Computed values

When tetragonal KFe2As2 in I4/mmm, #139 is calculated with r2SCAN meta-GGA, the number of electrons in occupied 4p states per As atom is 4.2 and the DOS-weighted average of E − E_VBM over occupied As 4p states is -2.86 eV. We ran r²SCAN+rVV10 on rhombohedral KCeS2 in R-3m, #166 and found that its electron effective mass for density of states calculations is 3.0 m_0, its effective density of states for electrons at room temperature is 1.3e+20 cm⁻³, its ΔE to next CB (same spin) is 0.02 eV, its energy offset to the CBM of the other spin channel is 0.17 eV, its effective mass of holes is 32 m_0 and its m*_DOS,h is 21 m_0.